Crystal & Symmetry & Functional & T$_{c}$ (aniso. Eliashberg) [K] \\
\hline
Ir$_{3}$Li & Imm2, #44 & anisotropic Eliashberg theory in PBEsol & 0.7 \\
NaBaAu4 & P6/mmm & anisotropic Eliashberg theory in PBEsol & 0.0 \\
Pb$_{2}$InTl & P4/mmm, #123 & anisotropic Eliashberg theory in PBEsol & 4.0 \\
BaZn & Pm-3m & anisotropic Eliashberg theory in PBEsol & 0.9 \\
PdBa & P6$_{3}$/mmc, #194 & anisotropic Eliashberg theory in PBEsol & 0.0 \\
ordered BaMg$_{1.5}$Cd$_{0.5}$ & R$\bar{3}$m, #166 & anisotropic Eliashberg theory in PBEsol & 3.8 \\
ruthenium monohydride & Fm$\bar{3}$m, #225 & anisotropic Eliashberg theory in PBEsol & 2.4 \\
ZnYGe & P$\bar{6}$m2, #187 & anisotropic Eliashberg theory in PBEsol & 1.6 \\
AlB$_{3}$ & R$\bar{3}$m, #166 & anisotropic Eliashberg theory in PBEsol & 17.4 \\
L21 SnNi$_{2}$Mg & - & anisotropic Eliashberg theory in PBEsol & 0.1 \\
Pt$_{5}$Ac$_{3}$ & P$\bar{6}$2m, #189 & anisotropic Eliashberg theory in PBEsol & 0.0 \\
LaBaSi$_{4}$ & I$\bar{4}$m2, #119 & anisotropic Eliashberg theory in PBEsol & 2.1 \\